r²SCAN+rVV10 run on gaseous 1-methylcyclopentadiene (MeCpH), C atom (bonded to 2 H and 2 C), isolated molecule finished: r(C-H) = 1.10 Å, bond distance R(C–C) = 1.50 Å
r²SCAN+rVV10 run on pristine ruthenium (0001) substrate, C atom (bonded to H, O and 2 C) of intact adsorbed AlMe2(OiPr), coverage 0.99 per nm² (remark: at best metastable, as a reacted form is lower) finished: r(C-H) = 1.12 Å, r(C-O) = 1.43 Å, bond distance R(C–C) = 1.51 Å, height relative to the topmost heavy atom of the surface before adsorption = 2.9 Å
r²SCAN+rVV10 run on bare, unpassivated (100) TiN, C atom (bonded to 2 H and 2 C) of intact adsorbed EtCOOH, coverage 0.86 per nm² (remark: at best metastable, as a reacted form is lower) finished: r(C-H) = 1.09 Å, minimum C–C bond length = 1.50 Å, largest bond length d(C–C) = 1.52 Å, height relative to the topmost heavy atom of the surface before adsorption = 4.4 Å
r²SCAN+rVV10 run on dried non-crystalline SiO2 with strained, surface-exposed Si and free OH at an areal density of 1.4 nm⁻², C atom (bonded to 2 H, C and S) of intact adsorbed HexSH, coverage 0.69 per nm² (remark: one small patch, and a learned potential made the glass; the surface is metastable, as it has a lower form) finished: r(C-H) = 1.09 Å, bond distance R(C–C) = 1.52 Å, r(C-S) = 1.83 Å, height relative to the topmost heavy atom of the surface before adsorption = 0.7 Å
r²SCAN+rVV10 run on (-111)-oriented monoclinic HfO2 after surface hydroxylation (2.3 × 10¹⁴ terminal and 2.3 × 10¹⁴ bridging OH groups/cm²), C atom (in C10H24MoN3; bonded to 3 H and C; 3.7 Å above the adsorbate-free surface's top heavy atom; one of 3 alike) of the adsorbed product of the step O-H* + Mo(NtBu)2(NMe2)2 → O-Mo(NtBu)2(NMe2)* + HNMe2, coverage 0.76 per nm² (remark: the product may have lower forms) finished: r(C-H) = 1.09 Å, bond distance R(C–C) = 1.53 Å
r²SCAN+rVV10 run on pristine C54 TiSi2(001), C atom (bonded to H, C and N) of intact adsorbed pyridine, coverage 0.64 per nm² (remark: the thin slab distorts; the surface is metastable, as it has a lower form) finished: r(C-H) = 1.08 Å, bond distance R(C–C) = 1.36 Å, r(C-N) = 1.40 Å, height relative to the topmost heavy atom of the surface before adsorption = 2.6 Å
r²SCAN+rVV10 run on gaseous bis(bis(trimethylsilyl)amido)tin (Sn(hmds)2), C atom (bonded to 3 H and Si; one of 12 alike), isolated molecule finished: r(C-H) = 1.09 Å, r(C-Si) = 1.88 Å
r²SCAN+rVV10 run on bare Al(111), C atom (in C2H6In; bonded to 3 H and In; one of 2 alike) of reacted InMe3 (split into C2H6In (on Al) and CH3 (on Al)), coverage 0.91 per nm² (remark: other products may be lower) finished: r(C-H) = 1.09 Å, r(C-In) = 2.19 Å, height relative to the topmost heavy atom of the surface before adsorption = 3.7 Å
r²SCAN+rVV10 run on ZrO2(-111) (monoclinic, clean surface), C atom (bonded to H, 2 C and Hf; one of 5 alike) of intact adsorbed HfCp(NMe2)3, coverage 0.75 per nm² finished: r(C-H) = 1.08 Å, minimum C–C bond length = 1.40 Å, largest bond length d(C–C) = 1.42 Å, r(C-Hf) = 2.57 Å, height relative to the topmost heavy atom of the surface before adsorption = 3.1 Å
r²SCAN+rVV10 run on bare, unpassivated (110) RuAl, C atom (bonded to H, 2 C and Zr; one of 5 alike) of intact adsorbed ZrCp(NMe2)3, coverage 1.00 per nm² finished: r(C-H) = 1.08 Å, minimum C–C bond length = 1.40 Å, largest bond length d(C–C) = 1.42 Å, r(C-Zr) = 2.68 Å, height relative to the topmost heavy atom of the surface before adsorption = 5.2 Å
r²SCAN+rVV10 run on O-covered Mo(110) (0.50 ML, threefold sites, 2×1), C atom (in C4H10AlO; bonded to H, O and 2 C) of reacted AlMe2(OiPr) (split into C4H10AlO (on Mo and O) and CH3 (on Mo)), coverage 0.89 per nm² (remark: other products may be lower) finished: r(C-H) = 1.09 Å, r(C-O) = 1.46 Å, minimum C–C bond length = 1.51 Å, largest bond length d(C–C) = 1.52 Å, height relative to the topmost heavy atom of the surface before adsorption = 2.0 Å
r²SCAN+rVV10 run on Ir(111) with one fcc-bound O atom per four top-layer Ir atoms (2×2 periodicity), C atom (in C2H3O; bonded to 3 H and C) of reacted acetic acid (split into C2H3O (on Ir and O) and OH (on Ir)), coverage 0.98 per nm² (remark: other products may be lower) finished: r(C-H) = 1.09 Å, bond distance R(C–C) = 1.49 Å, height relative to the topmost heavy atom of the surface before adsorption = 2.9 Å
r²SCAN+rVV10 run on gaseous N,N-dimethylpropylamine (NMe2Pr), C atom (bonded to 3 H and C), isolated molecule finished: r(C-H) = 1.09 Å, bond distance R(C–C) = 1.52 Å
r²SCAN+rVV10 run on Si(100)-(2×1) slab with one OH at the same end of every dimer in a row and one H at the opposite end, C atom (in C12H33HfN4; bonded to 2 H, N and C; C-N 1.48 Å, C-C 1.51 Å) of reacted Hf(NEtMe)4 (turned into C12H33HfN4 (with H from the slab, on O)), coverage 0.42 per nm² (remark: other products may be lower) finished: r(C-H) = 1.09 Å, height relative to the topmost heavy atom of the surface before adsorption = 2.6 Å
r²SCAN+rVV10 run on β-Si3N4(0001) surface with 6.0 NH2 and 6.0 NH groups per nm², C atom (in C5HF6O2, which has no bond to the surface; bonded to H and 2 C) of reacted hexafluoroacetylacetone (enol) (split into C5HF6O2 (with no bond to the surface) and H (on N)), coverage 0.67 per nm² (remark: other products may be lower) finished: r(C-H) = 1.08 Å, minimum C–C bond length = 1.40 Å, largest bond length d(C–C) = 1.41 Å, height relative to the topmost heavy atom of the surface before adsorption = 3.2 Å
r²SCAN+rVV10 run on pristine copper (111) substrate, C atom (bonded to H, N and 2 C; one of 2 alike) of intact adsorbed SiH3(NiPr2), coverage 1.14 per nm² (remark: at best metastable, as a reacted form is lower) finished: r(C-H) = 1.10 Å, r(C-N) = 1.48 Å, minimum C–C bond length = 1.52 Å, largest bond length d(C–C) = 1.53 Å, height relative to the topmost heavy atom of the surface before adsorption = 3.2 Å